According to DFT-LDA, WNb4Ta3 (Pmmm) has a density of states within about 0.4 eV of the Fermi energy of 1.203 states/eV per atom and a ΔH_mix relative to Ta3W5 (Pmmm) and Ta3Nb5 (Pmmm) of 9.641 meV per atom. At the DFT (PBEsol) level, neutral antisite nickel on the zirconium sublattice (Ni_{Zr}) in Ni2Zr (Fd-3m) (supercell of 24 atoms) shows a density of states within about 0.4 eV of the Fermi energy of 0.890 states/eV per atom. At the DFT (PBE) level, substitutional vanadium on the tantalum site (next to 4 Fe and 4 Ta) in FeTa3 (Fm-3m) (sublattice concentration 1/24) shows a density of states within about 0.4 eV of the Fermi energy of 0.797 states/eV per atom. According to DFT (PBEsol), Ga2InSbAs2 (P3m1) (remark: doubtful) has a density of states within about 0.4 eV of the Fermi energy of 0.046 states/eV per atom. At the DFT (PBE) level, MgYTl (P-62m) shows a density of states within about 0.4 eV of the Fermi energy of 0.346 states/eV per atom. At the LAK level, substitutional tin on the aluminum site (Sn_{Al}) in AlZr2N (P63/mmc) (sublattice concentration 1/8) shows a density of states within about 0.4 eV of the Fermi energy of 0.352 states/eV per atom. At the r2SCAN meta-GGA level, a neutral Ge-on-C antisite in SnGeCSi5 (P1) (32-atom cell) shows a density of states within about 0.4 eV of the Fermi energy of 0.096 states/eV per atom. According to r2SCAN meta-GGA, a neutral carbon vacancy (V_{C}) (site 1 of 3) in ZrHf3C4 (Pmmm) (supercell of 32 atoms) has a density of states within about 0.4 eV of the Fermi energy of 0.173 states/eV per atom. According to LAK, AgCuAl (P3m1) (remark: doubtful: the k-mesh, or the interpolation on it, may be too coarse) has a density of states within about 0.4 eV of the Fermi energy of 0.279 states/eV per atom. At the DFT-LDA level, 211 MAX phase vanadium aluminum carbide shows a density of states within about 0.4 eV of the Fermi energy of 0.550 states/eV per atom. At the DFT (PBE) level, B substituting for N (site 1 of 2) in Ti5C2N3 (C2/m) (16.7% B) shows a density of states within about 0.4 eV of the Fermi energy of 0.308 states/eV per atom. According to r2SCAN meta-GGA, CSi3 (R-3m) (remark: doubtful) has a density of states within about 0.4 eV of the Fermi energy of 0.151 states/eV per atom. According to DFT (PBEsol), Ni substituting for Si (8-fold site) in Ca5Si3 (Fmmm) (1 in 12) has a density of states within about 0.4 eV of the Fermi energy of 0.482 states/eV per atom. At the DFT-LDA level, In substituting for Si (next to 2 Co, 2 Ni and 6 Si) in CoNi4Si10 (Immm) (10% In) (remark: doubtful: the average over energy may be far from the value at the Fermi level itself, and can even change the other way) shows a density of states within about 0.4 eV of the Fermi energy of 0.257 states/eV per atom. At the DFT (PBE) level, ScMgB4 (Pmmm) shows a density of states within about 0.4 eV of the Fermi energy of 0.192 states/eV per atom. At the DFT (PBEsol) level, substitutional bromine on the selenium site (Br_{Se}) in a sheet of TiSSe (dopant: Br, 25%) shows a density of states within about 0.4 eV of the Fermi energy of 0.412 states/eV per atom. According to WC, a neutral Cu vacancy in L11 NiCu (R-3m) (32-atom cell) (remark: doubtful) has a density of states within about 0.4 eV of the Fermi energy of 0.987 states/eV per atom. According to r2SCAN meta-GGA, substitutional oxygen on the nitrogen site (O_{N}) (next to 6 Hf) in ZrHf3C2N2 (Pmm2) (dopant: O, 25%) has a density of states within about 0.4 eV of the Fermi energy of 0.209 states/eV per atom. At the DFT-LDA level, Nb4GaSe8 (F-43m) shows a density of states within about 0.4 eV of the Fermi energy of 0.493 states/eV per atom. At the DFT (PBEsol) level, substitutional lead on the niobium site (Pb_{Nb}) (site 1 of 3) in Nb3Ta2HfN6 (Pm) (sublattice concentration 1/6) shows a density of states within about 0.4 eV of the Fermi energy of 0.284 states/eV per atom. According to DFT (PBEsol), substitutional bismuth on the tin site (Bi_{Sn}) in Si2GeSn (P3m1) (sublattice concentration 1/9) has a density of states within about 0.4 eV of the Fermi energy of 0.151 states/eV per atom. According to DFT (PBEsol), a neutral Hf vacancy in HfMoPb2S4 (P-6m2) (32-atom cell) has a density of states within about 0.4 eV of the Fermi energy of 0.390 states/eV per atom. According to SCAN, substitutional nitrogen on the oxygen site (N_{O}) (site 5 of 6) in V3WO8 (Pmm2) (dopant: N, 12.5%) has a density of states within about 0.4 eV of the Fermi energy of 0.274 states/eV per atom, a degree of spin polarisation around E_F of 83.76 %, a total spin moment m_s of the cell of 3.98 μB and a maximum local spin moment of 1.392 μB. At the DFT (PBE) level, neutral antisite nickel on the palladium sublattice (Ni_{Pd}) in Ni2Pd2CoFe5 (P2/m) (supercell of 30 atoms) shows a density of states within about 0.4 eV of the Fermi energy of 0.857 states/eV per atom, a degree of spin polarisation around E_F of -59.45 %, a total spin moment m_s of the cell of 52.71 μB and a maximum local spin moment of 2.872 μB.